Calculated properties

Crystal, Space group, Case, Functional, Substitution energy [eV]
ordered Hf0.75Ti0.25As, P3m1, "Nb_{Ti}, 1 of 4 replaced", PBEsol, 0.99